{"compound": "indium(II) selenide (InSe)", "space_group": "Pnnm", "system": "in the unit cell of InS", "method": "MACE-MPA-0 (machine-learned potential)", "shear modulus (Hill average) [GPa]": 14.82, "Young's modulus (Hill average) [GPa]": 40.36, "Poisson's ratio (Hill average)": 0.362, "longitudinal speed of sound in a polycrystal [km/s]": 3.256, "transverse speed of sound in a polycrystal [km/s]": 1.515, "elastic Debye temperature [K]": 173.9, "observed": "unstrained InSe (hexagonal): Debye temperature = 190 K"}
{"compound": "α-titanium nitride bromide", "system": "(001) biaxial strain, ε = -0.75%", "method": "DFT-LDA", "lowest optical phonon at the zone centre (negative if imaginary) [cm⁻¹]": 75.51}
{"compound": "Sn3Ge3As8", "space_group": "R3", "method": "DFT (PBE)", "density [g/cm³]": 5.332, "mean distance to the nearest neighbour [Å]": 2.546, "lattice constant a [Å]": 12.70, "lattice constant c [Å]": 7.854, "mean distance from the As site to its 3 nearest neighbours [Å]": 2.598}
{"compound": "WVSe2Te2", "system": "isolated sheet", "method": "DFT (PBE)", "density of states within about 0.2 eV of the Fermi level [states/eV per atom]": 0.490}
{"compound": "diniobium pentoxide (Nb2O5)", "space_group": "Cmmm", "method": "HSE06@PBE", "calculated smallest direct gap [eV]": 4.065, "observed": "Nb2O5 (orthorhombic, Pbam): band gap = 3.5 eV"}
{"compound": "ReMnAl2Sn2", "space_group": "P-4m2", "method": "PET-OMat-S (machine-learned potential)", "energy of formation [eV per atom]": -0.02}
{"compound": "Y3Sc2GaN6", "space_group": "P3m1", "method": "DFT (PBEsol)", "mean electron mass [electron masses]": 0.27}
{"compound": "PtCu3", "space_group": "Pmmm", "method": "DFT-LDA", "density of states within about 0.2 eV of the Fermi level [states/eV per atom]": 0.330, "mean Fermi velocity [10⁵ m/s]": 7.336}
{"compound": "Ca5Cl2Br8", "space_group": "P4/n", "method": "DFT (PBEsol)", "lowest optical phonon at the zone centre (negative if imaginary) [cm⁻¹]": 36.75, "mean electronic relative permittivity": 3.842, "long-wavelength refractive index (mean over directions)": 1.960, "birefringence (extraordinary less ordinary index)": -0.028}
{"compound": "WMo2ReS8", "space_group": "Imm2", "method": "rev-vdW-DF2", "remark": "doubtful: it includes the strain energy of another functional's geometry", "energy of formation [eV per atom]": -0.88}
{"compound": "Ga2AsBi", "space_group": "P-4m2", "method": "DFT (r2SCAN)", "density of states within about 0.2 eV of the Fermi level [states/eV per atom]": 0.381}
{"compound": "ZnGeSn2P4", "space_group": "I-4", "method": "PET-MAD-S 1.6 (machine-learned potential)", "energy of formation [eV per atom]": 0.02}
{"compound": "α-germanium(II) telluride", "system": "+2.4% axial strain in the [0001] direction", "method": "DFT (PBE)", "lowest optical phonon at the zone centre (negative if imaginary) [cm⁻¹]": 123.3}
{"compound": "Zr3Ta2Si3", "space_group": "P63/mcm", "method": "DFT (PBEsol)", "volume [Å³ per atom]": 17.5}
{"compound": "ZrNb2N3", "space_group": "P-3m1", "method": "DFT (PBE)", "volume [Å³ per atom]": 11.1}
{"compound": "In3Al3P5As", "space_group": "Pmm2", "method": "DFT (r2SCAN)", "remark": "doubtful: it includes the strain energy of another functional's geometry", "energy of formation [eV per atom]": -0.53}
{"compound": "Bi2FeAlO6", "space_group": "C2/m", "system": "at 2 GPa", "method": "DFT (PBEsol)", "volume [Å³ per atom]": 10.9}
{"compound": "GeSiO4", "space_group": "C2", "system": "-1% axial strain in the [001] direction", "method": "PET-OMat-S (machine-learned potential)", "energy relative to the unstrained cell [meV/atom]": 0.394, "uniaxial stress, positive in tension [GPa]": -0.788}
{"compound": "Ge2Pb5C5", "space_group": "P3m1", "method": "DFT (r2SCAN)", "density of states within about 0.4 eV of the Fermi level [states/eV per atom]": 0.347}
{"compound": "BaCa2F6", "space_group": "P-3m1", "system": "+1.6% biaxial strain in the (0001) plane", "method": "PET-OMAD-S+D3(BJ) (machine-learned potential)", "energy relative to the unstrained cell [meV/atom]": 2.607, "mean in-plane stress, positive in tension [GPa]": 1.732}
{"compound": "In3GaAs4", "space_group": "Amm2", "method": "PET-OMat-S (machine-learned potential)", "bulk modulus [GPa]": 50}
{"compound": "CdHgS2", "space_group": "P3m1", "system": "-2% axial strain in the [11-20] direction", "method": "DFT-LDA", "energy relative to the unstrained cell [meV/atom]": 1.408, "uniaxial stress, positive in tension [GPa]": -0.923}
{"compound": "Cs4CrPtF12", "space_group": "R-3m", "method": "DFT (PBE)", "volume [Å³ per atom]": 21.8}
{"compound": "Ge4SSe2Te", "space_group": "Pm", "method": "DFT-LDA", "remark": "doubtful", "mean electron mass [electron masses]": 0.23}
{"compound": "BeGa2O4", "space_group": "P21/m", "system": "(001) biaxial strain, ε = +2.4%", "method": "DFT (r2SCAN)", "calculated band gap [eV]": 3.30}
{"compound": "PtCoNi2Si4", "space_group": "Pm", "system": "-0.8% axial strain in the [010] direction", "method": "PET-OMAD-S (machine-learned potential)", "energy relative to the unstrained cell [meV/atom]": 0.180, "uniaxial stress, positive in tension [GPa]": -0.557}
{"compound": "aurous chloride (AuCl)", "system": "isolated sheet", "method": "DFT-LDA", "electron affinity [eV]": 3.62}
{"compound": "Y6GaAlN8", "space_group": "C2/m", "method": "PET-MAD-S 1.6+D3(BJ) (machine-learned potential)", "energy of formation [eV per atom]": -1.67}
{"compound": "Ba4HfZr3O12", "space_group": "Im-3m", "system": "(001) biaxial strain, ε = -1%", "method": "HSE06@PBE", "calculated smallest direct gap [eV]": 5.213}
{"compound": "Li4MgZnSiGeO8", "space_group": "Pm", "system": "3 GPa", "method": "DFT (PBEsol)", "lattice constant a [Å]": 4.908, "lattice constant b [Å]": 6.146, "lattice constant c [Å]": 5.370, "density [g/cm³]": 3.548, "mean distance to the nearest neighbour [Å]": 1.784, "shortest distance from Ge to its first shell of neighbours [Å]": 1.755}
{"compound": "cubic perovskite CaHfO3", "space_group": "Pm-3m", "method": "DFT (PBE)", "mean electron mass [electron masses]": 0.52}
{"compound": "ScGaO3", "space_group": "R-3", "method": "DFT-LDA", "elastic constant C33 [GPa]": 308.1, "elastic constant C44 [GPa]": 90.97, "Poisson's ratio (Hill average)": 0.323, "longitudinal speed of sound in a polycrystal [km/s]": 7.970, "transverse speed of sound in a polycrystal [km/s]": 4.074, "elastic Debye temperature [K]": 624.8}